DFT results

At the GGA-PBEsol level, the (100) surface of orthorhombic SrSnO3 [Pnma] (11.6 Å film) (remark: doubtful: it includes the strain energy of another functional's geometry) shows a surface energy of 1.33 J/m2.
According to rigid-ion Morse (force field), the SnGeO4(100) surface [Pmn21] (7.7 Å thick) has a surface energy of 2.36 J/m2.
At the GGA-PBEsol level, the (11-20) surface of LiMoC2 [R-3m] (4.6 Å film) shows a surface energy of 1.77 J/m2.
According to vdW-DF-cx, the (11-20) surface of IrCu [R-3m] (5.3 Å film) has a surface energy of 3.14 J/m2.
According to r²SCAN, the VCo2Sn(110) surface [Fm-3m] (4.3 Å thick) (remark: doubtful: it includes the strain energy of another functional's geometry) has a surface energy of 1.62 J/m2.
According to PBE+D3(BJ), the (11-20) surface of MgZn2Te3 [P3m1] (8.7 Å film) (remark: doubtful: it includes the strain energy of another functional's geometry) has a surface energy of 0.44 J/m2.
At the PET-OMat-S (machine-learned potential) level, the NiFe(11-20) surface [P-6m2] (3.7 Å thick) shows a surface energy of 2.36 J/m2.
According to RPBE, the (001) surface of CdO [Fm-3m] (4.7 Å film) has a surface energy of 0.54 J/m2. In the lab, CdO (Fm-3m) shows a mean surface energy of 0.5 J/m² (rough surface enthalpy from heat of dissolution of powder, heat of solution calorimetry).
At the MACE-MPA-0 (machine-learned potential) level, the Ba2PCl(11-20) surface [R-3m] (11.4 Å thick) shows a surface energy of 0.58 J/m2.
At the EAM (force field) level, the AuAg(11-20) surface [P-6m2] (5.7 Å thick) shows a surface energy of 1.11 J/m2.
According to DFT-LDA, the (100) surface of rutile VO2 [P42/mnm] (9.1 Å film) has a surface energy of 1.01 J/m2.
According to GGA-PBEsol, the NbCo6Ge6(10-11) surface [P6/mmm] (7.5 Å thick) has a surface energy of 1.80 J/m2.
According to PET-OMat-S (machine-learned potential), the Ti2CN(11-20) surface [R-3m] (6.1 Å thick) has a surface energy of 2.99 J/m2.
At the PET-OMat-S (machine-learned potential) level, the MnFeTe2(11-20) surface [P-3m1] (6.1 Å thick) shows a surface energy of 0.54 J/m2.
According to r²SCAN, the CoNiAl2(110) surface [P4/mmm] (6.0 Å thick) has a surface energy of 2.07 J/m2.
According to DFT-LDA, the HfW(110) surface [Pm-3m] (7.0 Å thick) (remark: doubtful: it includes the strain energy of another functional's geometry) has a surface energy of 2.46 J/m2.
According to GGA-PBE, the TiSiO4(100) surface [Cmmm] (9.4 Å thick) has a surface energy of 0.69 J/m2.
According to PET-OMAD-S (machine-learned potential), the Ga2AlPAs2(010) surface [Imm2] (11.9 Å thick) has a surface energy of 0.64 J/m2.
According to PET-MAD-S 1.6 (machine-learned potential), the alpha-AlH3(11-20) surface (11.2 Å thick) has a surface energy of 0.68 J/m2.
According to GGA-PBEsol, the ZrTi3N4(010) surface [C2/m] (7.7 Å thick) (remark: doubtful: it includes the strain energy of another functional's geometry) has a surface energy of 2.90 J/m2.
At the PET-MAD-S 1.6 (machine-learned potential) level, the Ga2AlP2Sb(11-20) surface [P3m1] (4.1 Å thick) shows a surface energy of 0.57 J/m2.
According to GGA-PBEsol, the (10-10) surface of TaC [P63mc] (5.9 Å film) has a surface energy of 2.23 J/m2. Experiment gives TaC (phase not stated) a mean surface energy of 1.29 J/m² (1373 K).
At the DFT-LDA level, the SnSiO4(010) surface [Cmmm] (9.6 Å thick) shows a surface energy of 1.58 J/m2.
At the GGA-PBE level, the In2Hf2O7(010) surface [C2/m] (9.0 Å thick) (remark: doubtful: it includes the strain energy of another functional's geometry) shows a surface energy of 0.85 J/m2.
According to GGA-PBE, the PtSeTe(11-20) surface [P3m1] (9.8 Å thick) has a surface energy of 0.74 J/m2.
At the SevenNet-l3i5 (machine-learned potential) level, the (001) surface of Co2GaAs [P21] (9.4 Å film) shows a surface energy of 0.93 J/m2.
At the r²SCAN level, the (001) surface of moganite (SiO2) (3.4 Å thick) shows a surface energy of 0.99 J/m2. When SiO2 (phase not stated) is measured, the mean surface energy is 0.287 J/m² (surface free energy in vacuo).
At the GGA-PBEsol level, the PtNiAl2(110) surface [Pmmm] (10.6 Å thick) (remark: doubtful: it includes the strain energy of another functional's geometry) shows a surface energy of 1.51 J/m2.
At the RPBE level, the RbBr(110) surface [Pm-3m] (5.6 Å thick) (remark: doubtful: it includes the strain energy of another functional's geometry) shows a surface energy of 0.02 J/m2.
According to MACE-MPA-0 (machine-learned potential), the TaNbC2(11-20) surface [P-6m2] (7.6 Å thick) has a surface energy of 2.22 J/m2.
According to GGA-PBE, the (100) surface of HfZrO4 [Pmmn] (7.1 Å film) (remark: doubtful: it includes the strain energy of another functional's geometry) has a surface energy of 1.02 J/m2.
According to SevenNet-l3i5+D3(BJ) (machine-learned potential), the wolframite-type ScTaO4(001) surface (10.3 Å thick) has a surface energy of 1.58 J/m2.